{"formula": "PdNiLi4As4", "sg": "C2/m", "case": "(100) face, 6.3 Å film", "xc": "DFT (PBEsol)", "mean distance to the closest neighbouring atom [Å]": 2.516, "geometric slab thickness excluding atomic radii [Å]": 4.515, "minimum interatomic distance [Å]": 2.416}
{"formula": "Ti3CN2", "sg": "P-3m1", "case": "Hf substituting for Ti (next to 3 C and 3 N), 1 in 12", "xc": "DFT (PBE)", "electronic density of states near the Fermi level (within about 0.4 eV) [states/eV per atom]": 0.363}
{"formula": "NbTi3O8", "sg": "Cmmm", "case": "neutral H interstitial, 24-atom cell, from the pure elements", "xc": "optB88-vdW", "remark": "doubtful: it includes the strain energy of another functional's geometry", "formation energy [eV]": 0.73}
{"formula": "NiCoGeSi", "sg": "P21", "xc": "DFT (PBE)", "ΔEf [eV atom⁻¹]": -0.33}
{"formula": "ordered W0.5Mo0.5Se2", "sg": "Cc", "xc": "PBE+D3(BJ)", "remark": "doubtful", "effective mass of electrons [mₑ]": 0.52}
{"formula": "Nb2C", "case": "(10-10) film, about 8 Å thick", "xc": "DFT (PBEsol)", "electronic density of states near the Fermi level (within about 0.2 eV) [states/eV per atom]": 0.878}
{"formula": "SnHfO4", "sg": "Cmmm", "case": "(100) face, 6.8 Å film", "xc": "HSE06@PBE", "computed electronic band gap [eV]": 3.45}
{"formula": "ordered Mg0.75Zn0.25O", "sg": "R-3m", "case": "neutral vacancy on the O sublattice (V(O)) (next to 3 Mg and 3 Zn), 32-atom cell", "xc": "AM05", "computed maximum gap around the Fermi energy [eV]": 2.138, "computed energy of the lowest unoccupied state relative to the highest occupied state [eV]": 2.138}
{"formula": "CuIrGe2", "sg": "Pnnm", "case": "(010) face, 13.1 Å film", "xc": "optB88-vdW", "vacuum work function [eV]": 4.70}
{"formula": "zinc-blende SiC", "experimental value": "a = 4.36 Å (β, cubic, 300 K), density = 3.2 g/cm³ (3C, 300 K)", "xc": "DFT (PBEsol)", "a [Å]": 4.359, "D_calc [g/cm^3]": 3.215, "mean distance to the closest neighbouring atom [Å]": 1.888, "minimum interatomic distance excluding H atoms [Å]": 1.888}
{"formula": "ZrSiC2", "sg": "R3m", "xc": "HSE06@PBE", "computed lowest direct band-gap energy E_dir [eV]": 1.817}
{"formula": "Co3Fe2Ni", "sg": "Pmm2", "case": "(110) surface, 8.1 Å film", "xc": "DFT (PBEsol)", "net magnetic moment μ [Bohr magnetons per atom]": 1.80}